formula & system & theory & remark & result \\
\hline
β-Si3N4(0001) with 6.0 OH and 6.0 NH per nm² & reaction O-H* + HfCp2Cl2 → O-Hf(C5H5)2Cl* + HCl (HfCp2Cl2 = dichlorobis(cyclopentadienyl)hafnium), 1.50 nm² cell, gas at 10 Pa & transition-state theory on rev-vdW-DF2//r2SCAN+rVV10 & this method missed its lab check on sticking probabilities; the saddle may be that of another motion; the slab has a lower form & Arrhenius activation energy of the reaction from the adsorbed state (250 °C) 0.80 eV; log10 of the rate constant of the reaction from the adsorbed state in s⁻¹ (250 °C) 5.2; log10 of the reverse rate constant in s⁻¹ (250 °C) 9.0; log10 of the reaction probability per collision (250 °C) -7.4 \\
AlMe3 adsorbed on hydroxylated tetragonal SrTiO3(001), SrO-ended, with 3.3 OH that bridge two Sr and 3.3 lattice OH per nm² & coverage 0.83 per nm², intact & r2SCAN+rVV10 & the real surface's reconstruction is left out; the surface is metastable, as it has a lower form; a bond of the surface opens & shortest bond from adsorbate C to surface Sr 2.87 Å; shortest bond from adsorbate Al to surface O 1.80 Å; largest change in Al-C bond length on adsorption 0.063 Å \\
Sc-substituted wurtzite GaN (25% cation-site substitution) & (0001) film, in-plane biaxial strain -2%, a single quasi-random Ga$_{36}$Sc$_{12}$N$_{48}$ configuration & r2SCAN & the same calculation in r2SCAN+rVV10 missed its lab check & optical permittivity perpendicular to c 5.58; optical permittivity along c 5.81 \\
MoF$_6$ on fluorinated wurtzite ZnO(10-10), surface F density 11.9 × 10¹⁴ cm⁻² & molecularly adsorbed at 0.75 per nm² & ωB97M-V//r2SCAN+rVV10 & not checked against measurements; partly dissociated, with a bond stretched by over 18%; the surface is metastable, as it has a lower form; at best metastable, as a reacted form is lower in r2SCAN+rVV10; a bond of the surface opens & adsorption energy (negative if bound) -1.26 eV \\
pristine Mo(110) & C atom (bonded to 3 H and Ga, and to Mo of the surface; one of 3 alike) of intact adsorbed GaMe3, coverage 0.89 × 10¹⁴ cm⁻² & r2SCAN+rVV10 & at best metastable, as a reacted form is lower & shortest bond length C-H 1.09 Å; longest bond length C-H 1.12 Å; bond length C-Ga 2.01 Å; bond length C-Mo (to the surface) 2.69 Å; height above the adsorbate-free surface's top heavy atom 2.8 Å \\
InGaZnO$_4$ in a low-density amorphous state at 5.24 g/cm³ & In atom (bonded to 5 O at 2.05 to 2.23 Å), quenched sample no. 2, free of defects & HSE06 on r2SCAN geometries & such values missed their lab check, which had only other elements; a learned potential made the glass & quadrupole coupling C_Q of ¹¹⁵In 253 MHz \\
dissociative electron attachment to gas-phase RhClBr yielding Br⁻ and RhCl & - & r2SCAN-D4//ωB97X-D3(BJ) & not checked against measurements & thermochemical threshold energy at 0 K -0.34 eV \\
A-type La$_2$O$_3$ & C-for-La substitution, charge +1, on the O site with 4 La at 2.37 to 2.45 Å, atom: O with 5 La at 2.42 to 2.87 Å, 3.5 Å from the defect & HSE06 ΔSCF on r2SCAN geometries & such values missed their lab check & core-level O 1s binding-energy shift (relative to the same site in the perfect crystal) -0.11 eV; core-level O 1s binding-energy shift (relative to the mean over O's sites in the perfect crystal) -0.38 eV \\